DFT results

compound, system, method, remark, initial-state ΔBE(O 1s) vs. the O mean in the defect-free film [eV], "O 1s binding energy shift in the initial-state approximation, relative to the same atom without the defect [eV]"
a-InGaZnO4 (cooling rate 270 K/ps), "O atom (bonded to 3 In; 3.78 Å from the defect) at an O vacancy (charge +2; the missing O was bonded to 2 In and 1 Ga; nearest metals In at 2.6 Å, In at 2.6 Å, Zn at 2.8 Å, In at 2.9 Å and Ga at 3.1 Å)", r2SCAN, "not checked against measurements; a learned potential made the glass; without the cell's charged background, about 0.2 eV higher per unit of positive charge; with the core hole its sign may differ", -0.31, 0.16